gaseous IrF5, name: iridium pentafluoride | B2GP-PLYP-D3(BJ)//ωB97X-D3(BJ) (remark: the singlet is spin-contaminated, so the true gap is probably about twice this) | ΔE_elec(singlet − triplet): 0.29 eV
5-atom ruthenium nucleus on α-cristobalite SiO2(101) bearing 4.9 single (non-geminal) silanols per nm², unreacted with the surface | r2SCAN+rVV10 (remark: this method missed its lab check; may include a change of the surface itself; rests on an intact structure that is metastable against reacting with the surface; the program warned about an electronic state) | energy of the heaped or upright form less the flat-lying form: -2.12 eV
Si(100)-2×1 saturated with one OH and one H per dimer (OH groups aligned on one side of the row), band of the Mo-O stretch of O bonded to Mo and Si (mixed with the Si-O stretch of O bonded to Mo and Si; motion of the slab's own bonds; one mode per cell) at the reacting site after the step O-H* + MoO2Cl2 → O-MoO2Cl* + HCl, 1.2 nm² cell | rev-vdW-DF2 (remark: the product may have lower forms) | mean bond length ⟨r⟩ of the stretching bonds: 1.860 Å
amorphous InGaZnO4, Zn atom (neighbours O at 1.90, 1.96 and 1.98 Å; nearest metal Zn at 3.14 Å; 2.8 Å from the defect) at interstitial H (charge +1; as a hydroxyl; nearest metals Zn at 2.3 Å, Ga at 2.4 Å, Zn at 2.8 Å, In at 3.0 Å and Ga at 3.1 Å) | HSE06 ΔSCF on r2SCAN geometries (remark: not checked against measurements; a learned potential made the glass; the structure isn't a minimum in HSE06; includes a lasting rearrangement of the glass; without the cell's charged background, about 0.2 eV higher per unit of positive charge) | Zn 2p core-level shift (CLS) from the mean Zn binding energy in the pristine film: 0.71 eV
W (110), bare, reaction HfI4 → HfI4* (between the inhibitors) at a full inhibitor layer of bis(dimethylamino)dimethylsilane (bound by SiMe2(NMe2)2 → SiC4H12N* + C2H6N*; 1.3 per nm²), 1.48 nm² cell | rev-vdW-DF2//r2SCAN+rVV10 (remark: not checked against measurements; the inhibitors move aside, over an unknown barrier) | ΔE_rxn (separated reactants → adsorbed products): -1.31 eV
AlN(10-10), with one NH2 on each top Al and one H on each top N, reaction N-H* + MgCp2 → N-Mg(C5H5)* + CpH (first ligand exchange), 0.93 nm² cell | r2SCAN+rVV10 | d(H–C) at the TS (bond formed): 1.23 Å | d(Mg–N) at the TS (bond formed): 2.09 Å | TS bond length of the N–H bond that is cleaved: 1.66 Å | length of the shortest of 5 scissile Mg–C bonds in the TS geometry: 2.52 Å | TS bond length r(Mg–C), longest of 5 bonds broken in the reaction: 3.32 Å | minimum possible magnitude of the imaginary frequency at the saddle point: 374 1/cm
vacuum-separated HfO2 (110) slab containing 4 cation planes and constructed from the tetragonal structure (space group P42/nmc), indexed on a 3.6 × 3.6 × 5.2 Å cell, with 2 H2O taken up on each face per 26 Å² cell | r2SCAN+rVV10 (remark: not checked against measurements) | ⟨d_bond⟩ in cation layer 1 from the surface (both faces averaged): 2.182 Å | ⟨d_bond⟩ in cation layer 2 from the surface (both faces averaged): 2.126 Å
substitutional Al_Ti in the Ti3AlC(001)-electrode/a-HfO2/Ti3AlC(001)-electrode stack, in the electrode's outer plane at interface 1, at a site bonded to 4 Al + 1 C + 1 O, 7.2×10¹³ per cm² | LAK (remark: one site in one model) | Bader charge of the Al atom: 1.52 e
bare Ru(0001), N atom (bonded to Ru of the surface) of reacted NF3 (split into N (on Ru) and 3 × F (on Ru)), coverage 0.99 per nm² | RPBE ΔSCF on r2SCAN+rVV10 geometries (remark: not checked against measurements; other products may be lower) | EB(N 1s) + Φ(adsorbate-free surface) − EB(N 1s of N bonded to 3 F in gas-phase NF3): -12.14 eV
amorphous Si3N4 with 4.3 NH2 and 4.3 NH per nm², reaction [C4H10O3Si]H* + Hf(NMe2)4 → [C4H10O3Si]Hf(NMe2)3* + HNMe2 (Hf(NMe2)4 = tetrakis(dimethylamido)hafnium) at a full inhibitor layer of butyltrihydroxysilane (bound by Si(nBu)(OH)3 + NH2* → SiC4H11O3* + NH3; 3.4 per nm²), 1.16 nm² cell, gas at 10 Pa | transition-state theory on HSE06-D3(BJ)//r2SCAN+rVV10 (remark: not checked against measurements; its edge-sharing tetrahedra may be unusually reactive; one patch of a glass that a learned potential made; the slab has a lower form; with estimated vibrations) | activation energy of the reaction from the adsorbed state, from the local Arrhenius slope at 250 °C: 0.67 eV | log10 of the forward rate constant from the adsorbed state (s⁻¹) at 250 °C: 1.9 | decadic logarithm of the reverse reaction rate constant, k in s⁻¹, at 250 °C: 4.0 | lg of the reactive collision probability at the surface at 250 °C: -10.7
an isolated pair of neutral H and V atoms, lowest electronic state found, head-on collision, by centre-of-mass energy | scalar-relativistic LDA (remark: not checked against measurements) | distance of closest approach r0 at E = 1000 eV: 0.1443 Å | distance of closest approach r0 at E = 3000 eV: 0.0697 Å
hydroxylated monoclinic ZrO2(-111) with 4.5 bridging OH nm⁻², reaction C4H12NOSi* + H2 → C4H13NOSi + H* at a full inhibitor layer of bis(dimethylamino)dimethylsilane (bound by SiMe2(NMe2)2 + H* → SiC4H12N* + C2H7N; 2.3 per nm²), 1.33 nm² cell | r2SCAN+rVV10 (remark: other bonds change too) | H–Zr bond length of the newly formed bond in the product: 2.03 Å
gas-phase dissociative electron attachment e⁻ + Mo(NtBu)H2 → MoH2 + NtBu⁻ | PBE0-D3(BJ)//ωB97X-D3(BJ) (remark: not checked against measurements) | thermodynamic threshold energy at 0 K: 4.07 eV
gas-phase dissociative ionization e⁻ + InCl2(OPh) → InCl(OPh) + Cl⁺ + 2 e⁻ | r2SCAN-D4//ωB97X-D3(BJ) (remark: not checked against measurements) | thermodynamic threshold energy at 0 K: 16.57 eV
thermal ALD of Mo on Mo(321) from MoCp(CO)2(NO), then HCOOH, doses: 10 Pa for 2 s then 100 Pa for 10 s, with 5 s purges | a mean-field microkinetic model on optB88-vdW//rev-vdW-DF2 (worse than guessing on published processes) (remark: this model missed its lab check; every site acts as a step edge in the model; the model has no sink for the precursor's carbon, so any that stays limits growth; saturation is unsure, as dense layers rebuild the surface) | bottom of the ALD process temperature window, scan of 50–400 °C: 400 °C
clean Al(111) surface after uptake of 1.2 F atoms/nm², removal of one surface atom as AlF(g), 0.83 nm² cell | RPBE//r2SCAN+rVV10 (remark: not checked against measurements; an upper bound) | removal energy at the easiest site found, with any ligands taken from the surface: 1.78 eV
the gas-phase reaction TaCl4(OEt) → TaCl4 + OEt | PBE0-D3(BJ) | reactant Ta-O distance to the leaving group: 1.816 Å | total Wiberg-Mayer bond index to the leaving ligand: 1.20 | k_rel (relaxed force constant) of the bond undergoing dissociation: 472 N/m | QTAIM charge of the leaving ligand in the reactant: -0.45 e | vertical electronic dissociation energy (unrelaxed fragments): 493 kJ/mol
4H-silicon carbide, interstitial Fe atom (Fe_i), 4H polytype, charge 0, spin 1, about C3v symmetry, nucleus: Si with 4 C at 1.85 to 2.05 Å and 1 Fe at 2.21 Å, 2.21 Å from the atom with the most spin, mean of 3 alike | PBEsol on HSE06 geometries | local spin population from Voronoi analysis: 0.022 electrons
cubic gallium arsenide [F-43m, No. 216], in uniaxial strain normal to (111), lateral lattice held | r2SCAN | lowest vibrational frequency of a small supercell strained 9% in tension (rigid translations removed, imaginary shown as negative): 2.21 THz | lowest vibrational frequency of a small supercell strained 12% in tension (rigid translations removed, imaginary shown as negative): 1.93 THz
the reaction cyclo[CH2CH2CH2CHCH2CH2CHCH]* → cod* + H* on Ir(211), cod: 1,5-cyclooctadiene | harmonic transition-state theory on rev-vdW-DF2 (remark: this method missed its lab check on barriers) | log₁₀ of the forward rate constant kf (s⁻¹) at 200 °C: 11.3 | log₁₀ of the forward rate constant kf (s⁻¹) at 300 °C: 11.6 | log₁₀ of the forward rate constant kf (s⁻¹) at 400 °C: 11.9 | log10 of the site-normalized backward rate constant in s⁻¹ at unit coverages, 300 °C: 4.4
Ge(111) surface covered with adsorbed chlorine, reaction SiH4(g) + Cl* → SiH3* + HCl(g) (exchange with a surface group; the two bonds swap partners) at a surface Ge atom, 1.25 nm² cell | HSE06-D3(BJ)//r2SCAN+rVV10 with a CCSD(T) cluster correction (remark: not checked against measurements) | adsorption energy prior to reaction, negative for binding: -0.17 eV | overall reaction energy, from separated reactants to separated products: 0.05 eV | energy of reaction from isolated reactants to adsorbed products, before any product desorbs: -0.13 eV | energy cost of desorbing the gaseous product from the surface: 0.18 eV
an O vacancy in a stack of monoclinic HfO2(010) between TiN(001) electrodes with 3.7 more O per nm², 4.7 Å from the electrode's outer plane at interface 2, in the monoclinic HfO2, at a site bonded to 3 Hf, 9.4×10¹³ per cm² | HSE06 (remark: one site in one model; only metastable here; includes a wider rearrangement of the stack; not checked against measurements) | formation energy at the metal gate Fermi level, chemical potential from O2 molecules: 6.33 eV | scavenging energy to move this site's O into the electrode (negative if favourable), on an inner site of the electrode's N, which is pushed towards the interface or into it: 7.35 eV | reaction energy for O scavenging from this site by an existing N vacancy in the electrode (negative = exothermic): 2.52 eV | O transfer energy from this site to the nearer interface (negative = favourable): 4.09 eV
gas-phase dissociative ionization e⁻ + GeMe3Cl → GeMe2Cl⁺ + CH3 + 2 e⁻ | B2GP-PLYP-D3(BJ)//ωB97X-D3(BJ) (remark: not checked against measurements) | thermodynamic threshold energy at 0 K: 10.26 eV
second saddle point on the path by which water, aided by H3PO4, cleaves the Si–O bond of the SiO2 model compound Si(OSiH3)(OH)2-OSiH3 in aqueous solution, 3 further explicit waters, etchant at 1 mol/L, associative path; at this point: 2 H transfers | ωB97M-V/SMD//B3LYP-D4 | Wiberg bond order between the central Si and the leaving O: 0.49 | IAO-derived charge of the silicon center: 1.86 e | IAO atomic charge on the departing O atom: -0.98 e